Calculated properties

Within r2SCAN-D4//ωB97X-D3(BJ), the gas-phase dissociation BH2(NEtMe) → BH2 + NEtMe (remark: not checked against measurements) is found to have a BDE at 0 K of 5.28 eV.
Within ωB97M-V//ωB97X-D3(BJ), the gas-phase dissociation Sr(C5Me5) → Sr + C5Me5 (remark: not checked against measurements) is found to have a BDE at 0 K of 2.45 eV.
Within ωB97M-V//ωB97X-D3(BJ), the gas-phase dissociation RhCl2(OH) → RhCl(OH) + Cl (remark: not checked against measurements; a ground state's spin is unsure) is found to have a BDE at 0 K of 2.24 eV.
Within r2SCAN-D4//ωB97X-D3(BJ), the gas-phase dissociation AlMe(NEtMe) → Al(NEtMe) + CH3 (remark: not checked against measurements) is found to have a BDE at 0 K of 1.76 eV.